Computed values

Crystal & Symmetry & System & Functional & Remark & Result \\
\hline
amorphous indium gallium zinc oxide with an atomic ratio of In:Ga:Zn = 2:3:1 & - & O atom (bonded to 3 In and 1 Ga; 2.51 Å from the defect) at an O vacancy holding two H (charge +2; as one H on metal and a hydroxyl; the missing O was bonded to 1 In and 2 Ga; nearest metals Ga at 1.9 Å, In at 2.1 Å, Ga at 2.5 Å, In at 3.1 Å and Ga at 3.5 Å) & HSE06 on r²SCAN geometries & such values missed their lab check; a learned potential made the glass & oxygen-17 quadrupolar coupling C_Q -1.71 MHz \\
aminated m-HfO₂(001) surface with bridging NH₂ and bridging OH coverages of 3.8 and 3.8 nm⁻², respectively & - & surface N atom (bonded to 2 H, and to W of the adsorbate; 3.4 Å above the adsorbate-free surface's top heavy atom) beside reacted WF6 (split into F5H2NW (with NH2 from the slab, on Hf and O) and F (on Hf)), coverage = 0.95/nm2 & r²SCAN ΔSCF on r²SCAN+rVV10 geometries & its lab check passed, but had no case like this; the surface is metastable, as it has a lower form; other products may be lower; less sure, as electrons probably drifted into a level that the hole pulls down & BE(N 1s) relative to E_vac of the surface prior to adsorption (single-line experimental calibration) 403.05 eV \\
reaction Ir(EtCp)(chd)* → Ir(chd)* + (EtCp)* on Ir(211) precovered with 7.7 NH per nm² & - & 1.82 nm² cell, chd: 1,3-cyclohexadiene & r²SCAN+rVV10//rev-vdW-DF2 & the same calculation in rev-vdW-DF2 missed its lab check on clean surfaces' barriers; it binds differently on the clean surface & change in transition-state energy from the clean surface, with both energies relative to the gas 3.31 eV \\
Ru & Fm3̄m & shear plane (001), shear direction [100], remaining stresses zero & r2SCAN & past the first instability in r2SCAN & stiffness of the softest long-wavelength acoustic mode at a shear strain of 7% 101.8 GPa; stiffness of the softest long-wavelength acoustic mode at a shear strain of 14% 86.1 GPa; stiffness of the softest long-wavelength acoustic mode at a shear strain of 21% 19.4 GPa \\
a Mo vacancy near the interface of amorphous HfO2 on monolayer MoS2 & - & 3.1 Å into the monolayer MoS2 from interface 2, at a site bonded to 6 S & HSE06+D3(BJ) & one site in one model; not converged with the cell's size; a broken-symmetry spin state; this method missed its lab check & thermodynamic charge transition level ε(+4/+3) relative to the valence band maximum of monolayer MoS₂ 0.36 eV; (+4/+3) CTL below the CBM of monolayer MoS₂ 1.76 eV; trap energy ET − EV for the +4/+3 transition, with respect to the a-HfO₂ valence band 1.28 eV; (+4/+3) charge transition level below the CBM of amorphous HfO₂ 4.28 eV; thermodynamic charge transition level ε(+3/+2) relative to the valence band maximum of monolayer MoS₂ 0.63 eV; (+3/+2) CTL below the CBM of monolayer MoS₂ 1.49 eV \\
amorphous In-Ga oxide (In:Ga = 1:1) & - & O atom (bonded to 2 In and 1 Ga; 3.40 Å from the defect) at interstitial H (charge -1; as H on metal; nearest metals Ga at 1.5 Å, In at 2.3 Å, Ga at 3.2 Å, In at 3.3 Å and Ga at 3.3 Å) & r2SCAN & such values missed their lab check; a learned potential made the glass; usually not the lowest form at this charge & oxygen-17 quadrupolar coupling C_Q 4.83 MHz; electric field gradient asymmetry parameter 0.66 \\
tetragonal (P42/nmc) HfO2 with La on 12.5% of the cation sites and compensating vacancies on 3.12% of the O sites & - & clamped to the polar phase's (001) plane at +2% biaxial strain, in its own lowest orientation, one quasi-random Hf28La4O62 cell & r²SCAN+rVV10 & the tetragonal cell is distorted, and is tetragonal only on average & mean Born effective charge on La atoms 4.21 e; mean Born effective charge on Hf atoms 5.15 e; mean Born effective charge on O atoms -2.60 e \\
GaAs & - & (V_Ga + B_Ga) complex, charge -2, spin 1/2, about Cs symmetry, nucleus: As with 1 B at 2.16 Å and 3 Ga at 2.49 Å, 3.48 Å from the atom with the most spin & HSE06 & - & eQV_zz/h at the ⁷⁵As nucleus 31.8 MHz; asymmetry parameter η 0.31; spin density integrated over the atom's Voronoi cell 0.038 electrons; Ns↑ − Ns↓ in the atom's PAW sphere 0.003 electrons; PAW-sphere p spin population of the atom 0.021 electrons; integrated d spin density inside the atomic PAW sphere 0.001 electrons \\
β-Ga2O3 & C2/m & Mo on Ga's site, on the Ga site with 4 O neighbours at a mean 1.84 Å, net spin 0 μB at charge +3 and 1 μB at charge +2, in a metastable form at charge +2 & HSE06 & such values missed their lab check & structural relaxation energy of the q = +3 state from the atomic positions of the q = +2 state 1.25 eV; Huang-Rhys parameter for charge state +3, from the relaxed geometry of charge state +2 37; effective harmonic phonon energy of the q = +3 potential energy curve in the +3/+2 configuration coordinate diagram 29 meV; structural relaxation energy of the q = +2 state from the atomic positions of the q = +3 state 1.26 eV; Huang-Rhys parameter for charge state +2, from the relaxed geometry of charge state +3 36; effective harmonic phonon energy of the q = +2 potential energy curve in the +3/+2 configuration coordinate diagram 30 meV \\
W adatom on Al(111) & - & - & RPBE & the same calculation in r2SCAN+rVV10 missed its lab check on barriers; functionals disagree on its spin & barrier for replacement of a surface-layer atom by the adatom (exchange process) 0.090 eV \\
gaseous Te(SiMe3) & - & name: (trimethylsilyl)tellurium & G0W0@ωB97X-D3(BJ)//ωB97X-D3(BJ) & not checked against measurements & binding energy of the occupied level numbered 13 from the HOMO, degenerate sets counted once 22.3 eV; binding energy of the occupied level numbered 14 from the HOMO, degenerate sets counted once 23.2 eV \\
a shorted capacitor of wurtzite Al0.67Sc0.33N (0001) between W(110) electrodes & - & 10 cation planes thick, ordered alloy with zigzag chains of the rarer cation, bcc W strained to fit the film, abrupt single-domain model, at the interface that the polarization points away from & r²SCAN+rVV10 & not checked against measurements & height of the first electrode layer above the film's outermost cations 2.57 Å; interface-plane rumpling on the electrode side 0.25 Å; electrode Bader charge (half nearest the interface) 3.33 e/nm²; mean Bader charge q_Bader of the film's outermost N -2.01 e; z(outermost N) − z(outermost cations) in the film (z pointing outward) 0.91 Å \\
gaseous Nb(O)H(OiPr)2 & - & name: hydridodiisopropoxooxoniobium & binary-encounter-Bethe (BEB) theory on G0W0 levels//ωB97X-D3(BJ) & not checked against measurements & peak electron-impact total ionization cross section (TICS) 27.1 Å²; peak position of the electron-impact ionization cross section 80 eV \\
baddeleyite (ZrO₂) & - & (Si_Zr + C_O) complex, charge -1, spin 1/2, on the O site with 4 Zr at a mean 2.21 Å, about C1 symmetry, nucleus: Zr with 6 O at 2.07 to 2.31 Å and 1 C at 2.57 Å, 2.57 Å from the atom with the most spin & PBEsol on HSE06 geometries & this charge is never the stable one; the isotropic part lacks core polarization & ⁹¹Zr anisotropic hyperfine coupling constant b (A∥ = a + 2b) -2.20 MHz \\
amorphous indium gallium zinc oxide with an atomic ratio of In:Ga:Zn = 10:1:1 & - & In atom (with a share of the trapped electrons; neighbours O at 2.15, 2.16, 2.17 and 2.39 Å; nearest metal In at 2.96 Å; 2.18 Å from the defect) at an O vacancy holding one H (charge -1; as H on metal; the missing O was bonded to 3 In; nearest metals In at 1.8 Å, In at 2.2 Å, In at 2.2 Å, In at 2.9 Å and In at 3.6 Å) & r2SCAN & such values missed their lab check, which had only other elements; a learned potential made the glass; it may ionize in a larger cell; metals trap two of the electrons, and in HSE06 such forms are almost never as stable as charge +1; the sign means little, as η is near 1 & ¹¹⁵In NMR quadrupolar coupling parameter C_Q -183 MHz; electric field gradient asymmetry parameter 0.73 \\
W & Im3̄m & ordered substitutional alloy with Ag occupying 1/16 of the W sites, W₁₅Ag (Pm-3m), neutral cell & r2SCAN & - & average lattice parameter a referred to the host unit cell 3.172 Å \\